Crystal	Symmetry	Case	Functional	Result	measured
NbPd4	I4/m	-1.5% biaxial strain in the (001) plane, other dimensions held	DFT (r2SCAN)	lowest optical phonon at the zone centre (negative if imaginary) 141.0 cm⁻¹	-
AgGaGeO4	I-4	-	DFT (PBEsol)	lowest optical phonon at the zone centre (negative if imaginary) 60.52 cm⁻¹; mean electronic relative permittivity 3.837; long-wavelength refractive index (mean over directions) 1.959	-
In3AlNP3	Cm	-	DFT (PBEsol)	lowest optical phonon at the zone centre (negative if imaginary) 53.36 cm⁻¹	-
ZrTa2W	P4/mmm	-	DFT (PBEsol)	lowest optical phonon at the zone centre (negative if imaginary) 80.16 cm⁻¹; resistivity from phonons at 300 K (in the basal plane) 24.68 μΩ cm; resistivity from phonons at 300 K (along c) 41.07 μΩ cm; electron-phonon coupling constant λ 1.056; electrons' mean free path at 300 K 2.668 nm	-
Mg2Ta2O7	C2/m	-	MACE-MPA-0 (machine-learned potential)	lowest optical phonon at the zone centre (negative if imaginary) 51.31 cm⁻¹	-
Zn3CoN	P4/mmm	-2% uniaxial strain along [001]	SevenNet-0 (machine-learned potential)	lowest optical phonon at the zone centre (negative if imaginary) -67.48 cm⁻¹	-
theta-aluminum(III) oxide	-	at 4.5 GPa	DFT (r2SCAN)	lowest optical phonon at the zone centre (negative if imaginary) 199.4 cm⁻¹; mean lattice thermal conductivity at 300 K 45.63 W/(m K); mean lattice thermal conductivity at 300 K with a single isotope of each element 45.72 W/(m K)	Al2O3 (α, R-3c) at ambient pressure: thermal conductivity 30 W/(m K) (298 K)
GaCl3 (gallium chloride)	R-3	at 3 GPa	rVV10	lowest optical phonon at the zone centre (negative if imaginary) 84.00 cm⁻¹	-
Sr2ZnO2ClBr	I4mm	-	MACE-MPA-0 (machine-learned potential)	lowest optical phonon at the zone centre (negative if imaginary) 69.12 cm⁻¹	-
Cu2ZnSnSe4	I-42m	+2% biaxial strain in the (110) plane	DFT (PBEsol)	lowest optical phonon at the zone centre (negative if imaginary) 59.06 cm⁻¹	-
TaW5	Cmmm	-	HISS	lowest optical phonon at the zone centre (negative if imaginary) 161.7 cm⁻¹	-
MnCu4In	F-43m	-	hybrid DFT (HSE06)	lowest optical phonon at the zone centre (negative if imaginary) 80.62 cm⁻¹	-